When the reaction Ru(acac)2(CO)* → Ru(acac)2* + CO* on Al-terminated RuAl(100) (acac: acetylacetonate) is calculated with RPBE//rev-vdW-DF2 (remark: this method puts whole depositions too far uphill), the reaction energy (each species adsorbed separately) is 0.92 eV. We ran PBEsol + Boltzmann transport with a constant mean free path on La2InGe2 [P4/mbm] (r2SCAN structure) (remark: the same calculation in r2SCAN missed its lab check; the mean Hall coefficient's sign depends on the scattering that is assumed; so anisotropic that a polycrystal's value can lie far from the mean) and found that its ordinary weak-field Hall coefficient at 295 K (negative if electron-like) (field along a) is -0.271 ×10⁻¹⁰ m³/C, its ordinary weak-field Hall coefficient at 295 K (negative if electron-like) (field along c) is 4.70 ×10⁻¹⁰ m³/C and its ordinary weak-field Hall coefficient at 295 K (negative if electron-like) (averaged over directions) is 1.39 ×10⁻¹⁰ m³/C. When the gas-phase dissociative electron attachment e⁻ + SnH3(OH) → SnH3⁻ + OH is calculated with ωB97M-V//ωB97X-D3(BJ) (remark: not checked against measurements), the thermochemical threshold energy at 0 K is 1.96 eV. We ran r2SCAN + Boltzmann transport on cubic Laves phase Al2Y (remark: this method missed its lab check) and found that its phonon-limited resistivity at 295 K is 28.1 μΩ cm, its phonon-limited resistivity at 373 K is 36.1 μΩ cm and its phonon-limited resistivity at 673 K is 61.6 μΩ cm. When an O atom (neighbours Zn at 1.98 Å (which has 4 O), Zn at 1.99 Å (4 O), Zn at 2.06 Å (3 O), In at 2.10 Å (5 O); 2.74 Å from the defect) at an O vacancy (charge 0; the missing O was bonded to 2 In and 2 Zn; nearest metals Zn at 1.6 Å, Zn at 1.8 Å, In at 1.9 Å, In at 2.8 Å and Zn at 2.9 Å) in amorphous In-Zn-O with In:Zn = 1:3 (broadened by 1 eV, energy scale aligned to the experimental peak of ZnO) is calculated with r2SCAN with half a core hole (remark: such values missed their lab check; a learned potential made the glass), the onset of the O K-edge absorption (where the cross-section reaches 0.25 Mb) is 531.35 eV, the centroid of the O K-edge absorption (over 528 to 548 eV) is 538.72 eV, the peak energy of the O K-edge absorption (1st of 3 peaks) is 533.4 eV, the peak energy of the O K-edge absorption (2nd of 3 peaks) is 535.6 eV and the peak energy of the O K-edge absorption (3rd of 3 peaks) is 538.9 eV. We ran r2SCAN+rVV10 on the band of the antisymmetric Hf-O stretch of O bonded to three Hf (mixed with the Hf-F stretch of F bonded to Hf; skeletal bend at Hf bonded to F and five O; one mode per cell) on a-HfO2 (6.7 F/nm²) (simulation cell of 1.2 nm²) (remark: one small patch, and a learned potential made the glass) and found that its mean length of the stretching bonds is 1.962 Å, its Cartesian force constant between the bond's two atoms (along the bond) is 16.5 eV/Å² and its share of the named motion in the band is 37 %. When the model's only W atom bonded to 13 W and one Hf in the electrode in a stack of orthorhombic Hf0.5Zr0.5O2 capacitor with W(001) electrodes is calculated with PBEsol on r2SCAN geometries (remark: atoms' shifts narrowly missed their lab check; one small model of the interface), the initial-state W 4f binding-energy shift (relative to the mean line inside the electrode) is -0.02 eV. We ran r2SCAN-D4//ωB97X-D3(BJ) on the gas-phase electron-impact dissociative ionization e + RuFCl3 → RuFCl2⁺ + Cl + 2e (remark: not checked against measurements; a ground state's spin is unsure) and found that its thermochemical threshold energy at 0 K is 12.04 eV. When gaseous ZnH(SMe) (name: hydrido(methanethiolato)zinc) is calculated with binary-encounter-Bethe (BEB) theory on Hartree-Fock orbitals with an ωB97M-V threshold (remark: not checked against measurements), the peak total electron-impact ionization cross section is 9.97 Å² and the electron energy at the peak of the ionization cross section is 68 eV. We ran RPBE-D3//r2SCAN+rVV10 on MeCHO adsorbed on amorphous Si3N4 with 4.3 NH2 and 4.3 NH per nm² (undissociated, 0.86 molecules/nm²) (remark: not checked against measurements; one small patch, and a learned potential made the glass; the surface is metastable, as it has a lower form; at best metastable, as a reacted form is lower in r2SCAN+rVV10) and found that its adsorption energy (negative if bound) is -0.45 eV. When Si–O scission in SiO2 by NH2OH(aq) (attacking atom: O, cluster model: Si(OSiH3)F2-OSiH3) (extra explicit waters: 3, etchant: 1 M, mechanism: associative) is calculated with LC-ωPBE-D3(BJ)/SMD//B3LYP-D4 (remark: this method missed its lab check), the Gibbs energy of the third intermediate relative to the separated reactants (adduct, 25 °C) is 40.9 kJ/mol, the Gibbs energy of the fourth intermediate relative to the separated reactants (adduct, 25 °C) is 38.6 kJ/mol, the Gibbs energy of the fourth transition state relative to the separated reactants (Si-O breaks, 25 °C) is 45.1 kJ/mol and the Gibbs energy of the product complex relative to the separated reactants (25 °C) is 15.0 kJ/mol. We ran PBEsol on polar orthorhombic HfO2 (space group 29) with cation-site Ca at 3.12% and compensating O vacancies on 1.56% of the O sublattice ((001) film with εxx = εyy = +3% in the film plane, one Hf31CaO63 SQS supercell, homogeneous reversal via space group Pbcm, O atoms traversing the cation planes) (remark: the same calculation in r2SCAN+rVV10 missed its lab check; real films switch at far lower fields) and found that its intrinsic coercive field from the path's steepest slope (forward) is 17.2 MV/cm and its intrinsic coercive field from the path's steepest slope (backward) is 17.0 MV/cm.